Simulation summary

r²SCAN gives bcc tantalum metal (remark: doubtful: two programs disagree under PBEsol) a refractive index at 589 nm of 1.811, an imaginary refractive index (589 nm) of 2.126 and an imaginary refractive index (193 nm) of 3.366. In experiments on it, the refractive index is 2.1 (at 590 nm).

r²SCAN predicts that substitutional Se on the Al site ($\mathrm{Se_{Al}}$) in rhombohedral AlBiO$_{3}$ [R3c, #161] (1 in 8) has a refractive index at 589 nm of 2.229, an imaginary refractive index (589 nm) of 0.122, a refractive index at 193 nm of 2.520 and an imaginary refractive index (193 nm) of 1.643.

PBEsol predicts that Au$_{4}$CsRbAs$_{2}$ [F222, #22] (remark: doubtful) has a refractive index at 589 nm of 2.797.

PBEsol gives Ba2TaNbO6 [Fm-3m] (remark: doubtful: two programs disagree under PBEsol) a refractive index at 589 nm of 1.169, an imaginary refractive index (589 nm) of 0.358 and an imaginary refractive index (193 nm) of 1.125.

rev-vdW-DF2 predicts that Pb$_{2}$Sn$_{2}$Ir [Pnc2, #30] (remark: doubtful) has a refractive index at 589 nm of 3.161 and an imaginary refractive index (589 nm) of 4.215.

GW (G₀W₀@r2SCAN) predicts that ordered In$_{0.2}$Ga$_{0.8}$Sb [Imm2, #44] (remark: doubtful) has a refractive index at 589 nm of 4.647 and an imaginary refractive index (589 nm) of 0.744.

PBEsol gives NbMg$_{2}$Sb$_{3}$ [Cmcm, #63] (remark: doubtful) a refractive index at 589 nm of 3.101.

rSCAN predicts that ZnPbSe2 [P4/mmm] (remark: doubtful) has a refractive index at 589 nm of 4.778.

PBEsol gives MoSiGe [P3$_{2}$12, #153] (remark: doubtful: two programs disagree under PBEsol) a refractive index at 589 nm of 4.694.

r²SCAN predicts that BaSrRu2O6 [Imm2] has a refractive index at 589 nm of 2.002 and a refractive index at 193 nm of 1.612.

r²SCAN predicts that SnAu$_{5}$ [C2/m, #12] (remark: doubtful) has a refractive index at 589 nm of 1.494.

PBEsol predicts that substitutional W on the Hf site ($\mathrm{W_{Hf}}$) in Hf$_{2}$ScB$_{6}$ [P$\bar{3}$1m, #162] (1 in 12) has a refractive index at 589 nm of 3.896, a refractive index at 193 nm of 2.000 and an imaginary refractive index (193 nm) of 1.853.

SCAN gives Cd$_{2}$Si [Fm$\bar{3}$m, #225] (remark: doubtful) a refractive index at 589 nm of 3.819 and a refractive index at 193 nm of 0.533.

SCAN gives InAgGa2S4 [I4/m] (remark: doubtful) a refractive index at 589 nm of 2.885, an imaginary refractive index (589 nm) of 0.413 and an imaginary refractive index (193 nm) of 1.961.

r²SCAN gives zirconium oxide [Pnma, #62] (remark: doubtful: two programs disagree under PBEsol) a refractive index at 589 nm of 2.095. When ZrO2 (phase not stated) is measured, the refractive index is 2.2 (mean index).

HSE06 predicts that Au$_{8}$Cs$_{2}$Rb$_{2}$As$_{3}$P [C222, #21] (remark: doubtful) has a refractive index at 589 nm of 4.374.